Task: estimate the r²SCAN + transition-state theory with a kT/h prefactor result for a regular Si-O bond near the interface of nitrided SiO2 on 4H-SiC(11-20) (0.7 Å into the amorphous SiO2 from interface 1, total charge 0, reaction: Si-O + H2 → Si-H + H-O) (remark: one path at one site in one model; not checked against measurements).
Answer: log10(k_f/s⁻¹) with zero-point energy correction at 125 °C -18.5, log10(k_f/s⁻¹) with zero-point energy correction at 400 °C -5.5, log10 of the ZPE-corrected reverse rate constant in s⁻¹ at 125 °C 7.6 and log10 of the ZPE-corrected reverse rate constant in s⁻¹ at 400 °C 10.0

Q: What does RPBE + transition-state theory with a kT/h prefactor give for regular Hf-O bond near the a-HfO2/a-In3GaZn2O8 interface (0.8 Å into the amorphous HfO2 from interface 1, total charge 0, reaction: Hf-O + H2 → Hf-H + H-O) (remark: one path at one site in one model; not checked against measurements)?
A: The log10(k_f/s⁻¹) with zero-point energy correction at 125 °C is 6.0, the log10(k_f/s⁻¹) with zero-point energy correction at 400 °C is 9.1, the log10 of the ZPE-corrected reverse rate constant in s⁻¹ at 125 °C is 7.7 and the log10 of the ZPE-corrected reverse rate constant in s⁻¹ at 400 °C is 10.0.